First-principles data

Compound & System & Method & ∫(ρ↑ − ρ↓) dV over the atom's Voronoi cell [electrons] \\
\hline
4H-SiC & pair made of S at the C position and vanadium at the Si position, 4H polytype, charge +2, spin 1/2, on the quasi-cubic site of C and the quasi-cubic site of Si, about Cs symmetry, nucleus: V with 4 C at 1.88 to 2.33 Å, 1 S at 2.38 Å and 1 Si at 2.61 Å, part of the defect and with the most spin & r²SCAN on HSE06 geometries & 0.931 \\